{"compound": "gas-phase dissociation SnEtCl3⁺ → SnCl3 + C2H5⁺", "method": "ωB97M-V//ωB97X-D3(BJ)", "remark": "not checked against measurements", "dissociation energy at 0 K [eV]": 0.91}
{"compound": "amorphous Al₂O₃ with 7.2 OH/nm²", "system": "reaction MoCl5 → MoCl4* + Cl* at a full inhibitor layer of CF3C2H4SH (bound by CF3C2H4SH + OH* → C3H4SF3* + H2O; 2.7 per nm²), cell footprint 1.11 nm², gas pressure set to 10 Pa", "method": "transition-state theory on optB88-vdW//r2SCAN+rVV10", "remark": "not checked against measurements; from a constrained structure, not a true saddle; one patch of a glass that a learned potential made; the slab has a lower form; with estimated vibrations", "log10 of the rate constant of the reaction from the adsorbed state in s⁻¹ (400 °C)": 1.1}